DFT results

| formula | symmetry | system | theory | remark | result |
|---|---|---|---|---|---|
| orthorhombic Th2CuCH2 | Immm, no. 71 | - | r²SCAN | - | calculated bandgap energy 0.00 eV |
| tetragonal Rb2TeI2Cl4 | I4/m, no. 87 | - | r2SCAN+rVV10 | - | formation energy per atom -1.32 eV per atom |
| monoclinic Ag2TeBr6 | C2/m, no. 12 | - | r2SCAN+rVV10 | - | formation energy per atom -0.41 eV per atom |
| rhombohedral Ba2NaAs | R-3m, no. 166 | element: Na | a learned potential, harmonic, on a structure that the potential relaxed and DFT didn't | - | lowest Γ-point optical phonon frequency from a machine-learned potential (negative if imaginary) 65 cm⁻¹; ML-potential frequency of the top Gamma-point phonon excluding the LO shift 131 cm⁻¹; MLIP-predicted frequency of the softest cell-doubling mode (negative for an unstable mode) 17 cm⁻¹; MLIP minimum phonon frequency ω_min (negative if imaginary, otherwise 0) 0 cm⁻¹; highest phonon wavenumber calculated with a machine-learning force field 151 cm⁻¹; MLIP-predicted mean phonon wavenumber 85 cm⁻¹ |
| tetragonal Ag3CuMg5Dy | P4mm, no. 99 | - | r²SCAN | - | formation energy per atom -0.16 eV per atom |
| orthorhombic CrSmS3 | Pnma, no. 62 | - | HSE | 4f levels left out | calculated direct band gap 1.06 eV |
| Li8OF3 | R-3m | - | r2SCAN+rVV10 | - | density 1.46 g/cc; formation energy ΔE_cp relative to the most competing phases 106 meV/atom; cohesive energy per atom 3.54 eV per atom; DOS at E_F 0.12 per eV per atom |
| SrSn2GeSe4 | Cmmm | - | r2SCAN+rVV10 | - | net spin moment 0.00 μB/atom |